compound & symmetry & case & theory & remark & result \\
\hline
Au$_5$Pt$_3$ & P4mm & - & PBE & - & mean density of states in a window of roughly ±0.2 eV centred on E$_F$ 0.659 states/eV per atom \\
1T-TiSe2 & P-3m1 & at 2 GPa & GFN1-xTB (tight binding) & doubtful: it relaxed to a cell whose proportions differ from the given one's by over 8% & mean density of states in a window of roughly ±0.2 eV centred on E$_F$ 0.760 states/eV per atom; average Fermi velocity 1.033 10⁵ m/s \\